V2MoMn (F-43m) by SevenNet-0 (machine-learned potential) → C11 257.2 GPa, C12 180.3 GPa, C44 -2.73 GPa
KClF$_2$ (R$\bar{3}$m) by PET-MAD-S 1.6+D3(BJ) (machine-learned potential) → C11 31.48 GPa, C12 15.18 GPa, C13 17.34 GPa, C33 27.80 GPa, C44 -4.55 GPa
MgHgI$_2$ (R$\bar{3}$m) by SevenNet-l3i5 (machine-learned potential) (remark: doubtful: it relaxed to a cell whose proportions differ from the given one's by over 8%) → C11 19.72 GPa, C12 6.33 GPa, C13 3.31 GPa, C33 17.43 GPa, C44 0.00 GPa
Mg$_4$ScTi$_3$Rh$_4$Pt$_4$ (P$\bar{4}$2m) by PET-OMAD-S (machine-learned potential) → C11 140.0 GPa, C12 197.3 GPa, C13 126.5 GPa, C33 221.0 GPa, C44 74.52 GPa, highest zone-center phonon frequency of the computed cell 355.4 1/cm
PbCrO$_4$ (lead(II) chromate) (I4$_1$/a) by PET-MAD-S 1.6 (machine-learned potential) → C11 98.26 GPa, C12 62.53 GPa, C13 48.46 GPa, C33 96.80 GPa, C44 24.95 GPa, highest zone-center phonon frequency of the computed cell 848.9 1/cm
FrAgSnCl$_6$ (P312) by PET-MAD-S 1.6+D3(BJ) (machine-learned potential) → C11 24.83 GPa, C12 21.55 GPa, C13 15.88 GPa, C33 23.83 GPa, C44 6.30 GPa, highest zone-center phonon frequency of the computed cell 291.9 1/cm
Sc$_2$IrAl (P4/mmm) by PET-OMat-S (machine-learned potential) → C11 131.4 GPa, C12 132.5 GPa, C13 76.18 GPa, C33 133.5 GPa, C44 84.37 GPa
La$_2$LuScO$_6$ (P3m1) by SevenNet-l3i5+D3(BJ) (machine-learned potential) (remark: doubtful: the cell is unstable against strain in DFT) → C11 181.6 GPa, C12 153.1 GPa, C13 80.25 GPa, C33 140.5 GPa, C44 57.21 GPa
Co$_2$WSi$_2$ (Fmmm) by SevenNet-l3i5 (machine-learned potential) → C11 203.5 GPa, C12 272.8 GPa, C13 171.9 GPa, C33 328.9 GPa, C44 16.35 GPa
TaRhCoZn (F$\bar{4}$3m) by DFT (PBEsol) (remark: doubtful: the cell is unstable against strain in DFT) → C11 204.2 GPa, C12 232.1 GPa, C44 108.8 GPa
Rb$_2$OsO$_4$ (I$\bar{4}$2m) by MACE-MPA-0 (machine-learned potential) (remark: doubtful: it relaxed to a cell whose proportions differ from the given one's by over 8%) → C11 32.97 GPa, C12 14.95 GPa, C13 7.94 GPa, C33 14.70 GPa, C44 0.29 GPa
MoAl$_4$ (I4/m) by DFT (PBEsol) (remark: doubtful: the cell is unstable against strain in DFT) → C11 124.1 GPa, C12 169.5 GPa, C13 92.98 GPa, C33 202.0 GPa, C44 50.00 GPa
La3In2Ga (P-3m1) by PET-OMAD-S (machine-learned potential) → C11 75.23 GPa, C12 50.45 GPa, C13 31.35 GPa, C33 94.30 GPa, C44 3.98 GPa
Ba$_2$RhNi (R3m) by PET-OMat-S (machine-learned potential) → C11 60.75 GPa, C12 20.74 GPa, C13 -0.06 GPa, C33 -0.21 GPa, C44 -0.02 GPa
KGaTe$_2$ (I$\bar{4}$2d) by DFT (r2SCAN) (remark: doubtful: the cell is unstable against strain in DFT) → C11 47.74 GPa, C12 18.97 GPa, C13 15.05 GPa, C33 17.60 GPa, C44 10.67 GPa
Ba2TiMnSe6 (P-3m1) by SevenNet-0 (machine-learned potential) (remark: not the ground state) → C11 43.68 GPa, C12 27.92 GPa, C13 20.26 GPa, C33 48.52 GPa, C44 -1.96 GPa
Na$_3$GaH$_6$ (Fm$\bar{3}$m) by PET-OMAD-S (machine-learned potential) → C11 46.90 GPa, C12 16.89 GPa, C44 -1.89 GPa, highest zone-center phonon frequency of the computed cell 1553 1/cm
SrPbPt$_2$F$_{12}$ (R$\bar{3}$m) by SevenNet-0 (machine-learned potential) → C11 46.26 GPa, C12 49.15 GPa, C13 38.84 GPa, C33 126.6 GPa, C44 14.85 GPa, highest zone-center phonon frequency of the computed cell 598.0 1/cm
MnFe$_2$F$_8$ (I$\bar{4}$2m) by CHGNet 0.3.0 (machine-learned potential) (remark: not the ground state) → C11 130.8 GPa, C12 80.32 GPa, C13 68.17 GPa, C33 95.92 GPa, C44 18.88 GPa
ZrCoZn (P$\bar{6}$2m) by DFT (r2SCAN) → C11 183.3 GPa, C12 132.6 GPa, C13 137.3 GPa, C33 159.0 GPa, C44 73.85 GPa, Voigt-Reuss-Hill Poisson ratio ν$_{VRH}$ 0.390
Mg$_3$SnSe$_4$ (I$\bar{4}$2m) by PET-OMAD-S (machine-learned potential) → C11 50.38 GPa, C12 37.56 GPa, C13 35.25 GPa, C33 50.39 GPa, C44 -2.62 GPa
CsPb$_2$F$_5$ (I4/mmm) by SevenNet-l3i5 (machine-learned potential) → C11 82.18 GPa, C12 32.52 GPa, C13 -0.17 GPa, C33 10.15 GPa, C44 -5.94 GPa
Ba$_5$Sr$_2$ (R$\bar{3}$m) by SevenNet-0 (machine-learned potential) → C11 33.04 GPa, C12 15.72 GPa, C13 9.04 GPa, C33 39.32 GPa, C44 3.05 GPa